Calculated properties

According to DFT (r2SCAN), TaMgBaN$_3$ in Cmcm, #63 has a calculated VBM–CBM gap of 1.6 eV.